Calculations on the (110) surface of PuTe [Fm-3m] (6.5 Å film) with HSE06 yield a calculated energy gap of 0.00 eV.